First-principles data

Compound & Space group & System & Method & Shortest Mo–S bond length at peak stress among bonds present in the unstrained crystal [Å] & d$_{max}$(Mo–S) at peak stress over pairs that are neighbors at zero strain [Å] \\
\hline
MoS$_{2}$ & P6$_{3}$/mmc, No. 194 & 2H polytype, in shear on (0001) along [1-100], other stresses relaxed & r²SCAN+rVV10 & 2.4 & 2.41 \\